{"compound": "tetragonal RhPdZn2", "space_group": "P4/mmm", "method": "r²SCAN", "product of resistivity and electron mean free path along the c direction [10⁻¹⁶ Ω m²]": 16.20}
{"compound": "tetragonal MoRu2RhAl2", "space_group": "P4mm", "method": "r²SCAN", "product of resistivity and electron mean free path along the c direction [10⁻¹⁶ Ω m²]": 51.05}
{"compound": "LaIr3Pt2", "space_group": "P6/mmm", "method": "r²SCAN", "product of resistivity and electron mean free path along the c direction [10⁻¹⁶ Ω m²]": 9.790}
{"compound": "hexagonal tungsten mononitride (WN)", "space_group": "P-62m", "method": "r²SCAN", "product of resistivity and electron mean free path along the c direction [10⁻¹⁶ Ω m²]": 5.896}
{"compound": "tetragonal IrCuAl4", "space_group": "I422", "method": "PBEsol", "product of resistivity and electron mean free path along the c direction [10⁻¹⁶ Ω m²]": 15.76}
{"compound": "hexagonal CaCu2Au3", "space_group": "P6/mmm", "method": "r²SCAN", "product of resistivity and electron mean free path along the c direction [10⁻¹⁶ Ω m²]": 8.959}
{"compound": "tetragonal Mg2YAg3", "space_group": "P4/mmm", "system": "at the lattice parameters of Mg2YPd3", "method": "r²SCAN", "product of resistivity and electron mean free path along the c direction [10⁻¹⁶ Ω m²]": 12.86}
{"compound": "tetragonal YRu2Ge2", "space_group": "I4/mmm", "method": "PBEsol", "product of resistivity and electron mean free path along the c direction [10⁻¹⁶ Ω m²]": 9.114}
{"compound": "MoAl4", "space_group": "R-3m", "method": "r²SCAN", "product of resistivity and electron mean free path along the c direction [10⁻¹⁶ Ω m²]": 13.83}
{"compound": "LaAu2Ge2", "space_group": "I4/mmm", "method": "PBEsol", "product of resistivity and electron mean free path along the c direction [10⁻¹⁶ Ω m²]": 14.39}
{"compound": "hexagonal Ru5Cu", "space_group": "P-62m", "system": "at the lattice parameters of Ru5Pt", "method": "r²SCAN", "product of resistivity and electron mean free path along the c direction [10⁻¹⁶ Ω m²]": 9.298}
{"compound": "trigonal CaLaAg2As2", "space_group": "P-3m1", "method": "r²SCAN", "product of resistivity and electron mean free path along the c direction [10⁻¹⁶ Ω m²]": 63.64}
{"compound": "CaCu2Sn", "space_group": "R-3m", "system": "on the lattice of CaPd2Sn", "method": "PBEsol", "product of resistivity and electron mean free path along the c direction [10⁻¹⁶ Ω m²]": 54.02}
{"compound": "tetragonal YHfAs", "space_group": "P4/nmm", "method": "r²SCAN", "product of resistivity and electron mean free path along the c direction [10⁻¹⁶ Ω m²]": 40.15}
{"compound": "tetragonal LaZnSi", "space_group": "I41md", "method": "r²SCAN", "product of resistivity and electron mean free path along the c direction [10⁻¹⁶ Ω m²]": 21.58}
{"compound": "rhombohedral Y2Cu3Si", "space_group": "R-3m", "method": "r²SCAN", "product of resistivity and electron mean free path along the c direction [10⁻¹⁶ Ω m²]": 12.18}
{"compound": "ScZrCu2Ga2", "space_group": "P-6m2", "system": "on the lattice of YZrCu2Ga2", "method": "r²SCAN", "product of resistivity and electron mean free path along the c direction [10⁻¹⁶ Ω m²]": 16.83}
{"compound": "trigonal MgCu3In2", "space_group": "P-3m1", "method": "PBEsol", "product of resistivity and electron mean free path along the c direction [10⁻¹⁶ Ω m²]": 10.35}
{"compound": "Zn2LaAs2", "space_group": "P-3m1", "method": "r²SCAN", "product of resistivity and electron mean free path along the c direction [10⁻¹⁶ Ω m²]": 120.7}
{"compound": "Mg5Cu", "space_group": "P-62m", "method": "r²SCAN", "product of resistivity and electron mean free path along the c direction [10⁻¹⁶ Ω m²]": 12.36}
{"compound": "tetragonal CaTiPd2", "space_group": "P4/mmm", "system": "at the lattice parameters of CaTiNi2", "method": "PBEsol", "product of resistivity and electron mean free path along the c direction [10⁻¹⁶ Ω m²]": 11.26}
{"compound": "tetragonal Hf2TaCN2", "space_group": "I4/mmm", "method": "r²SCAN", "product of resistivity and electron mean free path along the c direction [10⁻¹⁶ Ω m²]": 28.03}
{"compound": "rhombohedral Ba2CuAl2", "space_group": "R-3m", "method": "r²SCAN", "product of resistivity and electron mean free path along the c direction [10⁻¹⁶ Ω m²]": 31.53}
{"compound": "hexagonal ZrCuSn", "space_group": "P63mc", "method": "r²SCAN", "product of resistivity and electron mean free path along the c direction [10⁻¹⁶ Ω m²]": 11.55}